Crystal  Space group  System  Theory  Remark  Frequency of resonant phonon scattering [THz]
wurtzite aluminum nitride  P63mc  aluminum-site bismuth, defect charge of +2  HSE06 (partly with r2SCAN force constants) + T-matrix  not checked against measurements; the defect's scattering is probably a little low; a weak resonance can come from the cell's size; from a small supercell, whose images affect the defect strongly  3.1
diamond cubic Si  Fd-3m  interstitial Mg, charge +2  r2SCAN + T-matrix  not checked against measurements  7.5
zinc-blende SiC  -  C-site Pb (PbC), charge-neutral  HSE06 (partly with r2SCAN force constants) + T-matrix  not checked against measurements  3.0
C  Fd-3m  S on C's site, charge +2  PBEsol (partly with r2SCAN force constants) + T-matrix  not checked against measurements; from a small supercell, whose images affect the defect strongly  14
cubic B1 N1  F4̄3m  B-site Fe (FeB), charge state +1  r2SCAN + T-matrix  not checked against measurements; the defect's scattering is probably a little low; a weak resonance can come from the cell's size  7.8
O1 Zn1  -  O-site Se (SeO), charge-neutral  HSE06 (partly with r2SCAN force constants) + T-matrix  not checked against measurements  2.2
zinc-blende AlP  F4̄3m  P-site C (CP), charge state -1  HSE06 (partly with r2SCAN force constants) + T-matrix  not checked against measurements; the defect's scattering is probably a little low; a weak resonance can come from the cell's size  6.5
c-BP  -  P-site F (FP), charge state 0, optimized geometry with off-center F  HSE06 (partly with r2SCAN force constants) + T-matrix  not checked against measurements; from a small supercell, whose images affect the defect strongly  4.1
rhombohedral Ga1 In1 O4 Zn1  R3m  O-site F (FO), ordered structural model, O site with 1 Ga and 3 Zn nearest neighbors, q = +1  r2SCAN + T-matrix  not checked against measurements; the defect's scattering is probably a little low; a weak resonance can come from the cell's size; the real, disordered material conducts heat much less well  2.1
Ga1 N1  -  Ni in an interstitial position (Niᵢ), defect charge +2, spin magnetic moment 2 μ_B  HSE06 (partly with r2SCAN force constants) + T-matrix  not checked against measurements; the defect's scattering is probably a little low; a weak resonance can come from the cell's size; leaves out scattering by the defect's spin or reorientation  3.7
In1 P1  -  P-site N (NP), charge-neutral  PBEsol (partly with r2SCAN force constants) + T-matrix  not checked against measurements  2.8
wurtzite BeO  -  O-site S (SO), charge-neutral  HSE06 (partly with r2SCAN force constants) + T-matrix  not checked against measurements  8.2
β-Si₃N₄  -  Si-site Fe (FeSi), defect charge -1, spin magnetic moment 5 μ_B  PBEsol (partly with r2SCAN force constants) + T-matrix  not checked against measurements; the defect's scattering is probably a little low; a weak resonance can come from the cell's size; leaves out scattering by the defect's spin or reorientation; this method makes the pure crystal's conductivity far too high  5.0
cubic BAs  F-43m  interstitial N, charge +1  HSE06 (partly with r2SCAN force constants) + T-matrix  not checked against measurements; from a small supercell, whose images affect the defect strongly; rough, as an atom is too loosely held to be harmonic  3.1
zinc-blende GeSi  -  P in an interstitial position (Pᵢ), ordered structure, +1 charge state  r2SCAN + T-matrix  not checked against measurements; the real, disordered material conducts heat much less well; rough, as an atom is too loosely held to be harmonic  1.5
Mg1 O1  -  Mg-site Sn (SnMg), charge-neutral  HSE06 (partly with r2SCAN force constants) + T-matrix  not checked against measurements  3.7
Al1 As1  -  Al-site W (WAl), defect charge +1, spin magnetic moment 2 μ_B  r2SCAN + T-matrix  not checked against measurements; the defect's scattering is probably a little low; a weak resonance can come from the cell's size; leaves out scattering by the defect's spin or reorientation  1.9
As1 Ga1  -  Fe in an interstitial position (Feᵢ), defect charge +1, spin magnetic moment 3 μ_B  PBEsol (partly with r2SCAN force constants) + T-matrix  not checked against measurements; the defect's scattering is probably a little low; a weak resonance can come from the cell's size; leaves out scattering by the defect's spin or reorientation; rough, as an atom is too loosely held to be harmonic; sensitive to a small gap between the defect's levels  0.81